First-principles data

Calculations on the boron nitride (100) (F-43m)/magnesium cyanamide (01-12) (R-3m) interface with r²SCAN+rVV10 yield a work of separation (WoS) of 0.71 J m⁻², a minimum interfacial distance of 1.57 angstrom and an interface dipole of 0.57 eV. With r²SCAN+rVV10, we obtain for the praseodymium(0001) (P6₃/mmc)/Ba₂ZnO₃(001) (C2/c) interface (remark: this method failed a lab check: work of separation) a work of separation (WoS) of 1.19 J m⁻². With r²SCAN+rVV10, we obtain for the zirconium(0001) (P6₃/mmc)/YCu₅(0001) (P6/mmm) interface a work of separation (WoS) of 3.44 J m⁻², a minimum interfacial distance of 2.54 angstrom and a work function difference (Zr minus YCu₅) of -0.26 eV. Calculations on the tungsten mononitride (10-12) (P-6m2)/chromium antimonide (10-10) (P6₃/mmc) interface with r²SCAN+rVV10 yield a work of separation (WoS) of 3.16 J m⁻², a minimum interfacial distance of 2.68 angstrom and a work function difference (WN minus CrSb) of -0.49 eV.